DFT results

With ωB97M-V//r2SCAN+rVV10, we obtain for the reaction O-H* + TiCl4 → O-TiCl3* + HCl (first ligand exchange) on hydroxyl-covered (0001) face of hexagonal La2O3 with an areal density of 10.0 OH nm⁻² (1.20 nm² slab cell) (remark: r2SCAN+rVV10 missed its lab check on barriers; other bonds change too; the products lie above the transition state; the saddle covers only part of the step) an activation barrier relative to the adsorbed state of 1.05 eV.
Calculations on Cd on Ga's site next to a vacancy of Ga in wurtzite GaN in P63mc (net spin 1 μB at charge +1 and 0 μB at charge 0) with r²SCAN (remark: the same atoms are lower as another defect; from an extrapolated curve; such barriers missed their lab check, and real ones can be far lower) yield a classical barrier to hole trapping by the defect in charge state 0, from configuration-coordinate curves of 0.04 eV.